Computed values

1. cubic perovskite silver niobium oxide: r2SCAN density 6.647 g/cm³, mean distance to the nearest neighbour 2.145 Å, lattice constant a 3.961 Å, mean distance from the Ag site to its 12 nearest neighbours 2.801 Å [lab value: a = 3.96 Å (cubic Pm-3m, 903 K); AgNbO3 (perovskite type): density 6.782 g/cm³ (X-ray cell volume)]
2. selenium (Se) (space group P3<sub>1</sub>21): PBE+D3(BJ) density 5.365 g/cm³, mean distance to the nearest neighbour 2.444 Å, lattice constant a 4.061 Å, lattice constant c 5.134 Å, mean distance from the Se site to its 2 nearest neighbours 2.444 Å [lab value: density 4.82 g/cm³ (hexagonal-rhombohedral (grey, metallic)), a = 4.366, c = 4.959 Å (grey hexagonal)]
3. V2CSi (space group R-3m): PBEsol density 5.247 g/cm³, mean distance to the nearest neighbour 2.152 Å, lattice constant a 2.863 Å, lattice constant c 19.00 Å, mean distance from the V site to its 3 nearest neighbours 1.989 Å
4. CuIn (space group R-3m): PBE density 8.021 g/cm³, mean distance to the nearest neighbour 2.795 Å, lattice constant a 3.181 Å, lattice constant c 12.64 Å, shortest distance from Cu to another atom 2.795 Å
5. BaCoSO (space group Cmcm), AFM, alternating (100) planes: PBEsol density 5.551 g/cm³, mean distance to the nearest neighbour 2.224 Å
6. HfNbSe<sub>4</sub> (space group P-4m2): PBEsol density 7.430 g/cm³, mean distance to the nearest neighbour 2.628 Å, lattice constant a 4.499 Å, lattice constant c 6.486 Å, mean distance from the Se site to its first shell of neighbours 2.975 Å
7. SrPbTiSnO<sub>6</sub> (space group P4mm): PBEsol density 7.225 g/cm³, mean distance to the nearest neighbour 2.097 Å, lattice constant a 3.985 Å, lattice constant c 8.068 Å, mean distance from the Pb site to its 12 nearest neighbours 2.890 Å
8. BaSrHfTiO6 (space group F-43m), +2.4% biaxial strain in the (110) plane: PBE density 6.494 g/cm³, mean distance to the nearest neighbour 2.146 Å, shortest distance from O to its first shell of neighbours 1.918 Å, longest distance from O to its first shell of neighbours 2.243 Å, strain normal to the (110) plane -1.571 %
9. Sr<sub>3</sub>Pb<sub>3</sub>Nb<sub>4</sub>S<sub>16</sub> (space group C2/m): PBEsol density 4.269 g/cm³, mean distance to the nearest neighbour 2.400 Å, lattice constant a 17.27 Å, lattice constant b 6.774 Å, lattice constant c 12.59 Å, β of the conventional cell 111.0 °
10. Ba2HfPbO6 (space group I4/m): PBEsol density 8.434 g/cm³, mean distance to the nearest neighbour 2.220 Å, lattice constant a 5.929 Å, lattice constant c 8.472 Å, mean distance from the Hf site to its 6 nearest neighbours 2.068 Å
11. MgZn<sub>2</sub>Se<sub>3</sub> (space group P3m1): PBEsol density 4.593 g/cm³, mean distance to the nearest neighbour 2.467 Å, lattice constant a 4.047 Å, lattice constant c 19.98 Å, mean distance from the Se site to its 4 nearest neighbours 2.486 Å
12. BAl<sub>2</sub>Sb<sub>2</sub>As (space group P3m1): PBEsol density 4.427 g/cm³, mean distance to the nearest neighbour 2.428 Å, lattice constant a 4.047 Å, lattice constant c 10.14 Å, mean distance from the B site to its 4 nearest neighbours 2.372 Å
13. tetragonal InAgCs2Cl6 (space group P4/mmm): PBEsol density 4.086 g/cm³, mean distance to the nearest neighbour 2.736 Å, lattice constant a 5.183 Å, lattice constant c 10.61 Å, mean distance from the In site to its 6 nearest neighbours 2.548 Å
14. Pb5C2Ge3 (space group I-4m2): PBEsol density 8.210 g/cm³, mean distance to the nearest neighbour 2.529 Å, lattice constant a 4.142 Å, lattice constant c 30.14 Å, mean distance from the Pb site to its first shell of neighbours 2.534 Å
15. MoSeTe (space group P6<sub>3</sub>mc): PBE+D3(BJ) density 7.685 g/cm³, mean distance to the nearest neighbour 2.596 Å, lattice constant a 3.386 Å, lattice constant c 13.17 Å, mean distance from the Mo site to its 6 nearest neighbours 2.625 Å
16. ScLuO<sub>3</sub> (space group C2/m): PBE density 7.170 g/cm³, mean distance to the nearest neighbour 2.138 Å, lattice constant a 12.84 Å, lattice constant b 3.296 Å, lattice constant c 6.422 Å, β of the conventional cell 114.1 °